Calculated properties

We ran DD-RSH-CAM on a neutral Te vacancy (site 4 of 6) in SnGe₂Te₃ (Cm, No. 8) (36-atom host supercell) and found that its theoretical widest gap near the Fermi level is 0.413 eV and its theoretical gap between filled and empty levels is 0.413 eV. When HfW₃Pd₄Si₄ (Pm, No. 6) is calculated with r2SCAN, the energy of formation is -0.39 eV per atom. We ran MACE-MPA-0+D3(BJ) (machine-learned potential) on neutral S on the Se site in a sheet of Ga₄TeSeS₂ (32-atom supercell, elemental reference states) and found that its defect formation energy is -0.24 eV. When a neutral Sc vacancy (14-fold site) in Sc3Pd4Ag (R-3m) (32-atom cell, from the pure elements) is calculated with optB88-vdW (remark: doubtful: it includes the strain energy of another functional's geometry), the defect formation energy is 2.63 eV. We ran r2SCAN on Pt₃Ni (Pmmm, No. 47) and found that its theoretical band gap is 0.00 eV. When a vanadium dopant on a Cr site in MgCoCrS₄ (Imma, No. 74) (substituted fraction x = 1/4) is calculated with r2SCAN, the lattice constant a is 7.034 Å, the lattice constant b is 7.035 Å, the lattice constant c is 10.06 Å, the mean distance from the doped site to its 6 nearest neighbours is 2.430 Å and the change in volume per atom is 0.317 %. We ran OFR2 on Ta₄Te₅S₃ (Pm, No. 6) and found that its density of states within about 0.4 eV of the Fermi level is 0.570 states/eV per atom. When neutral Se on the Ag site in Ag₄SnSe₅ (I4/m, No. 87) (40-atom supercell, elemental reference states) is calculated with MACE-MPA-0 (machine-learned potential), the defect formation energy is 0.30 eV. When Fe₃Co (P4/nmm, No. 129) is calculated with SevenNet-l3i5 (machine-learned potential), the elastic constant C44 is 125.0 GPa, the Poisson's ratio (Hill average) is 0.389, the longitudinal speed of sound in a polycrystal is 7.410 km/s, the transverse speed of sound in a polycrystal is 3.156 km/s and the elastic Debye temperature is 466.9 K. When neutral H in an interstitial position in Zn₁₃Al₂ (R3̄m, No. 166) (30-atom host supercell) is calculated with PBEsol, the density of states within about 0.4 eV of the Fermi level is 0.268 states/eV per atom. When a neutral Rh vacancy in YRhGa (Pnma) (24-atom cell, from the pure elements) is calculated with PET-MAD-S 1.6 (machine-learned potential), the defect formation energy is 2.08 eV. We ran r2SCAN on a neutral S vacancy (next to 1 Ca, 2 Pb and 3 Sr) in Sr₂CaPbS₄ (P2/m, No. 10) (32-atom supercell, elemental reference states) and found that its defect formation energy is 4.06 eV. We ran WC on Ca2AuO2Br (R-3m) (remark: doubtful: it includes the strain energy of another functional's geometry) and found that its energy of formation is -2.20 eV per atom. We ran r2SCAN+rVV10 on the (112̄0) surface of InGaPSb (P3m1, No. 156) (8.4 Å thick) and found that its ionization potential is 5.04 eV. When a thin (001)-oriented layer of TiGe (thickness ≈ 9 Å, Zr substituted for the outermost Ti) is calculated with WC, the density of states within about 0.2 eV of the Fermi level is 0.379 states/eV per atom. We ran PET-OMat-S (machine-learned potential) on Au substituting for Ru in Sc4RuZnGa2 (R-3m) (1 in 4) and found that its substitution energy is -0.42 eV. When the (010) surface of CdZn₃S₃Te (Cm, No. 8) (4.0 Å thick) is calculated with r2SCAN, the electron affinity is 3.02 eV. We ran r2SCAN on the (11-20) surface of La2GaTe (R-3m) (6.5 Å film) and found that its density of states within about 0.2 eV of the Fermi level is 0.773 states/eV per atom. We ran r2SCAN on Re substituting for Os in Y4OsBr4 (C2/c) (1 in 4) and found that its substitution energy is 0.89 eV. When InAlSe₂ (I4/mcm, No. 140) is calculated with HSE06 (remark: doubtful: it includes the strain energy of another functional's geometry), the energy of formation is -0.81 eV per atom. When a neutral Au-on-Ni antisite in ScNi4Au (F-43m) (24-atom cell, from the pure elements) is calculated with SevenNet-0 (machine-learned potential), the defect formation energy is 0.19 eV. We ran r2SCAN on the (001) surface of ScPd₄As₂ (P4₂/mnm, No. 136) (6.0 Å thick) and found that its density of states within about 0.2 eV of the Fermi level is 0.588 states/eV per atom. We ran HSE12 on a Se dopant on a N site (site 1 of 2) in α-SrCN₂ (substituted fraction x = 1/16) and found that its theoretical widest gap near the Fermi level is 2.602 eV, its theoretical gap between filled and empty levels is 2.602 eV, its net spin moment of the cell is 1 μB and its largest spin moment on one atom is 0.139 μB. When Y₃PtPd₂Sn₃ (P6̄2m, No. 189) is calculated with PBEsol, the volume is 21.1 Å³ per atom.